First-principles data

## Fe<sub>8</sub>Sn (space group R-3)
r2SCAN results
density: 8.26 g/cm³
energy above competing phases: 24 meV/atom
cohesive energy: 4.49 eV/atom
states at Fermi level: 0.51 per eV per atom

## AgCuFeCrO4 (space group P2/c)
r²SCAN+U results
density: 6.09 g/cm³
energy above competing phases: 29 meV/atom

## BaSnNbN3 (space group I4mm)
r2SCAN results
formation energy: -0.8 eV per atom

## ordered Rb<sub>0.5</sub>Li<sub>0.5</sub>Cl (space group Cmcm), ion: Li, by: vacancy, directions: 1
a search for hops corrected in HSE06 (with a learned potential, which alone relaxed some or all structures) results
migration barrier for Li by vacancies along the easiest path, by HSE06: 0.41 eV